* Li$_2$SrAsH(100) slab (space group No. 63), 8.4 Å slab: HSE06 electron affinity (EA) 2.0 eV
* BaMgBiF (space group No. 129), Ag atom occupying a Mg lattice site ($\mathrm{Ag_{Mg}}$), sublattice concentration 1/8: r2SCAN (remark: doubtful) total spin moment m$_s$ of the cell 1 Bohr magnetons
* Hf$_2$Mn$_3$Ge (space group No. 194): HSE06 (remark: doubtful: it includes the strain energy of another functional's geometry) E$_{form}$ 0.2 eV per atom
* Ag6SiSO8 (space group I41/amd): rev-vdW-DF2 calculated largest eigenvalue gap in the neighborhood of the Fermi level 0.929 eV, calculated HOMO-LUMO energy gap ΔE$_{HL}$ 0.132 eV